Simulation summary

According to r2SCAN meta-GGA, a (100) slab of strontium pyrotantalate (Sr$_{2}$Ta$_{2}$O$_{7}$) (Cmcm) (Sr$_{2}$Ta$_{2}$O$_{7}$-terminated, with Sr$_{2}$Ta$_{2}$O$_{7}$ beneath, from the bulk band edges) has an ionization potential (IP) of 5.46 eV. According to r2SCAN meta-GGA, a chemically disordered alloy of V$_{0.778}$Ta$_{0.222}$Si$_{2}$ (P6$_{2}$22) has a mixing energy of 17.8 meV atom⁻¹, an alloy interaction parameter of 0.309 eV per shared site, a total spin moment per atom of 0.00 Bohr magnetons per atom, a ρ of 5.81 g/cm^3 and a (V − V$_{Vegard}$)/V$_{Vegard}$ of 0.5 %.